Simulation summary

Formula; Symmetry; Case; Functional; Volume [Å^3/atom]
trigonal W₂CrSe₄Te₂; P3m1; at a pressure of 6 GPa; rev-vdW-DF2; 20.1